* NiMoO4 (space group Cmcm, orthorhombic), (011) facet, terminated by 3 O over O: r2SCAN+U γ_surf 0.55 J/m^2